First-principles data

Q: What does r2SCAN meta-GGA give for Ba3Co(CN)3 (P63/m) (T = 300 K)?
A: The median v_g of heat-carrying phonons along the κ_max direction is 1.7 km s⁻¹.

Task: estimate the r2SCAN meta-GGA result for TiVPt2 (P4/mmm).
Answer: N_3d(E_F) of Ti in states/(eV·Ti atom) 0.73, N_3d(E_F) of V in states/(eV·V atom) 1.11 and N_5d(E_F) of Pt in states/(eV·Pt atom) 0.19

Q: What does r²SCAN+SOC give for Co3Ir (Cmmm)?
A: The m_orb(Ir) for M ∥ b is 0.108 μB and the local orbital moment on Ir for spin quantisation along the a axis is 0.099 μB.

Task: estimate the r2SCAN meta-GGA result for HfZrAg3 (P4/nmm).
Answer: interstitial electron count per f.u. 0.04